compound  case  functional  remark  net Rh growth per cycle at 100 °C [atoms/nm²]  net Rh growth per cycle at 200 °C [atoms/nm²]  net Rh growth per cycle at 300 °C [atoms/nm²]  net Rh growth per cycle at 400 °C [atoms/nm²]
three-reactant thermal ALD of rhodium on the Rh(100) facet, with a Rh(CH2CHCH2)3 dose, then an O3 dose, then a H2 dose  doses: 10 Pa for 2 s then 100 Pa for 10 s then 100 Pa for 10 s, with 5 s purges  a mean-field microkinetic model on r2SCAN+rVV10//rev-vdW-DF2 (worse than guessing on published processes)  this model missed its lab check; the precursor already loosens a ligand as it lands; the model has no sink for the precursor's carbon, so any that stays limits growth; saturation is unsure, as dense layers rebuild the surface; self-limited growth  1.3  1.5  1.5  1.4